* barium beryllium nitride (Ba2BeN2) in I4/mmm, tetragonal: GGA-PBEsol (remark: without LO-TO splitting) highest phonon wavenumber at q = 0 (without LO–TO splitting) 1179 cm⁻¹
* iridium gallium sulfide (IrGaS) in Pmn21, orthorhombic: r²SCAN volume 16.3 A^3/atom
* potassium indium oxide (KInO2) in P63/mmc, hexagonal: HSE elastic stiffness c33 173.4 GPa, elastic stiffness c44 36.70 GPa, Poisson's ratio (Voigt–Reuss–Hill average) 0.278, longitudinal wave velocity of the polycrystalline aggregate 5.610 km/s, transverse wave speed cT in a polycrystalline solid 3.110 km/s, Debye temperature from elastic constants 423.3 K
* Hf-Ru-Co-Zn compound HfRuCoZn in F-43m, cubic: GGA-PBEsol B0 193 GPa
* zinc telluride (ZnTe), +0.75% [110]/[001] shear strain: r²SCAN E(ε) − E(0) 0.180 meV/atom, τ 0.252 GPa
* Ba2GaSi in Amm2: GGA-PBEsol B0 28 GPa
* Si6GeCSn4 in C2: LDA electronic DOS in a window of about ±0.4 eV centered on the Fermi energy 0.148 states/eV per atom
* silver nickel tin sulfide (Ag2NiSnS4) in Fmm2, orthorhombic: GGA-PBEsol electronic DOS in a window of about ±0.4 eV centered on the Fermi energy 0.625 states/eV per atom, frequency of the highest optical mode at Γ in the computed cell 317.4 cm⁻¹, highest spin magnetic moment among all atomic sites 0.394 μ_B